With HSE12s, we obtain for Ti2B (R3m) a density of states N(E) averaged over approximately EF ± 0.2 eV of 0.493 states/eV per atom.
With GGA-PBEsol, we obtain for NiSiP₂ (No. 115) a density of states N(E) averaged over approximately EF ± 0.2 eV of 0.393 states/eV per atom, an avg. Fermi velocity vF of 5.293 10⁵ m/s, an isotropic shear modulus μ (Hill approximation) of 40.90 GPa, a Hill-averaged Young's modulus of 110.0 GPa, an elastic modulus C11 of 170.7 GPa and an elastic modulus C12 of 62.56 GPa.
Calculations on B2 nickel monoaluminide (No. 221) (ε = +2% along [110], all other strain components zero) with mBEEF yield a density of states N(E) averaged over approximately EF ± 0.2 eV of 0.401 states/eV per atom, an avg. Fermi velocity vF of 7.274 10⁵ m/s, an E(ε) − E(0) of 5.154 meV atom⁻¹ and a longitudinal stress in uniaxial tension (+) or compression (−) of 6.733 GPa.
Calculations on CoPt₂Ni (No. 10) (+1.2% isotropic strain within the (001) plane) with HSE yield a density of states N(E) averaged over approximately EF ± 0.2 eV of 0.298 states/eV per atom, a spin polarization around the Fermi energy of -5.57 %, a maximum local spin moment of 2.275 μ_B, an E(ε) − E(0) of 5.197 meV atom⁻¹ and a direction-averaged in-plane stress σip (positive for tension) of 4.884 GPa.
With GGA-PBEsol, we obtain for In₂Te (No. 63) (+2% isotropic strain within the (100) plane) a density of states N(E) averaged over approximately EF ± 0.2 eV of 0.412 states/eV per atom, an E(ε) − E(0) of 3.771 meV atom⁻¹ and a direction-averaged in-plane stress σip (positive for tension) of 1.055 GPa.
Calculations on RuPtNi2Ge2 (P4mm) with r²SCAN yield a density of states N(E) averaged over approximately EF ± 0.2 eV of 0.776 states/eV per atom, a spin polarization around the Fermi energy of -48.33 %, a maximum local spin moment of 0.796 μ_B, a ħω_p (directional average) of 2.972 eV, an intraband plasma frequency ωp (E ∥ ab) of 3.066 eV and a c-axis Drude plasma frequency of 2.774 eV.
Calculations on La3Al2 (Immm) (on the lattice of La3In2) with HSE yield a density of states N(E) averaged over approximately EF ± 0.2 eV of 0.689 states/eV per atom.
Calculations on YCuPb₅ (No. 123) with r²SCAN yield a density of states N(E) averaged over approximately EF ± 0.2 eV of 0.460 states/eV per atom.
Calculations on Au₃Ag₂ (No. 71) with GGA-PBEsol yield a density of states N(E) averaged over approximately EF ± 0.2 eV of 0.266 states/eV per atom.
Calculations on V2SiSb3 (P-4m2) with HISS+SOC yield a density of states N(E) averaged over approximately EF ± 0.2 eV of 0.274 states/eV per atom.
Calculations on Ni₂CuAl (No. 47) with DFT-LDA yield a density of states N(E) averaged over approximately EF ± 0.2 eV of 0.366 states/eV per atom and an avg. Fermi velocity vF of 5.360 10⁵ m/s.
Calculations on Au₂TiAl (No. 225) with GGA-PBEsol yield a density of states N(E) averaged over approximately EF ± 0.2 eV of 0.582 states/eV per atom and an avg. Fermi velocity vF of 4.256 10⁵ m/s.
Calculations on AuAl₃P₄ (No. 156) with WC yield a density of states N(E) averaged over approximately EF ± 0.2 eV of 0.299 states/eV per atom.
Calculations on BaRh₂GaAs (No. 107) with optB88-vdW yield a density of states N(E) averaged over approximately EF ± 0.2 eV of 0.321 states/eV per atom.
With r²SCAN, we obtain for IrRhCdGa (F-43m) a density of states N(E) averaged over approximately EF ± 0.2 eV of 0.290 states/eV per atom and an avg. Fermi velocity vF of 7.879 10⁵ m/s.
With HISS, we obtain for Pd3Ge (Pm-3m) (on the lattice of Pd3Sn) a density of states N(E) averaged over approximately EF ± 0.2 eV of 0.229 states/eV per atom and an avg. Fermi velocity vF of 3.337 10⁵ m/s.